Calculated properties

According to DFT (PBE), F2MgN2Sc2 (F-43m) has a static permittivity of 11.
According to SCAN, Al8C3Ge3 (Cm) (remark: doubtful: it includes the strain energy of another functional's geometry) has an energy of formation of 0.1 eV/atom.
At the DFT (PBEsol) level, the (100) facet of BaO6SnSrTi (I-4) (5.7 Å thick layer) shows a surface energy of 0.9 J/m2.
At the DFT-LDA level, the (001) facet of tetragonal Si2W (15.6 Å thick layer) shows a surface energy of 2.9 J/m2.
According to DFT (PBEsol), a neutral O interstitial in rutile-type ZrO2 (P42/mnm) (24-atom cell) has a largest shift of a host atom of 0.506 Å.
According to DFT (PBE), the (110) facet of B2 CoFe (5.9 Å thick layer) (remark: doubtful: it includes the strain energy of another functional's geometry) has a surface energy of 2.3 J/m2.
According to DFT (PBE), the (010) facet of Sn2V (Fddd) (7.1 Å thick layer) has a mean distance to the nearest neighbour of 2.690 Å, a distance between the film's outermost nuclei of 6.098 Å and a shortest distance between two atoms of 2.563 Å.
According to DFT-LDA, a sheet of TiSn2S6 (C2/m) (2 layers) has a calculated smallest direct gap of 0.831 eV.
At the DFT-LDA level, substitutional Mo on the vanadium site in CTaV (P-3m1) (1 out of 8) shows a density of states within about 0.4 eV of the Fermi level of 0.465 states/eV per atom.
According to DFT (PBEsol), the (10-10) surface of 4H-SiC (P63mc) (10.7 Å film, hydrogen-capped) has a surface energy relative to the bulk and H2 molecules of -0.018 J/m².
According to PBE+D3(BJ), a two-dimensional crystal of BiSbSeTe2 (R3m) (2 monolayers) (remark: doubtful) has an ionization energy of 4.8 eV.
According to DFT (PBE), the (111) facet of Ni (4.0 Å thick layer) has a density of states within about 0.2 eV of the Fermi level of 1.818 states/eV per atom, a spin polarisation near the Fermi level of -80.52 % and a largest spin moment on one atom of 0.758 μB.
According to DFT (PBEsol), the (111) surface of Pd (Fm-3m) (4.5 Å film) has a calculated band gap of 0.0 eV. Experimentally, bulk Pd (Fm-3m) has a band gap of 0 eV (a metal, no gap).
According to DFT (PBEsol), ordered Ga0.5Al0.5As0.75Sb0.25 (R3m) (remark: without LO-TO splitting) has a top optical phonon of 356 cm-1.
According to DFT-LDA, a neutral missing O atom in CsO2 (I4/mmm) (biaxially strained by -2% in the (001) plane, cell of 24 atoms) has a density of states within about 0.4 eV of the Fermi level of 1.664 states/eV per atom.
At the DFT (PBE) level, the (100) surface of PdPtS2 (P2/m) (15.3 Å film) shows an ionization energy of 5.4 eV.
According to DFT (PBEsol), ordered LiTa0.5Nb0.5O3 (R3) has a mean electronic relative permittivity of 4.372, a long-wavelength refractive index (mean over directions) of 2.091 and a birefringence (extraordinary less ordinary index) of -0.392.
According to DFT (PBEsol), a neutral H interstitial in In2AlAsSb2 (P3m1) (under +2% of biaxial strain in the (0001) plane (on the ordered crystal's own axes), 24-atom cell) has a largest shift of a host atom of 0.609 Å.
At the DFT-LDA level, the (11-20) facet of ordered Hg0.25Mg0.75S0.5Se0.5 (P3m1) (10.4 Å thick layer) (remark: doubtful: it includes the strain energy of another functional's geometry) shows a surface energy of 0.5 J/m2.
At the DFT (PBE) level, the (010) surface of MgCu2TiO4 (C2/m) (6.1 Å film) shows a mean distance to the nearest neighbour of 1.868 Å, a distance between the film's outermost nuclei of 4.832 Å and a shortest distance between two atoms of 1.834 Å.
According to DFT (PBE), the (110) surface of TiVSi4 (F222) (8.1 Å film) has a surface energy of 2.3 J/m2.
According to optB88-vdW, the (10-10) facet of GaN (11.2 Å thick layer) has a calculated smallest direct gap of 1.519 eV. In experiments on bulk GaN (hexagonal, P63mc), the band gap is 3.4 eV.
At the DFT (PBE) level, substitutional As on the S site in a sheet of ordered GeSe0.75S0.25 (1 out of 4) (remark: doubtful) shows a net spin moment of the cell of 0.500 μB and a largest spin moment on one atom of 0.037 μB.
According to PBE+D3(BJ), substitutional N on the S site (site 4 of 4) in Mo3NbS8 (Imm2) (x_N = 3.12%) (remark: doubtful: the average over energy may be far from the value at the Fermi level itself, and can even change the other way) has a density of states within about 0.4 eV of the Fermi level of 0.244 states/eV per atom.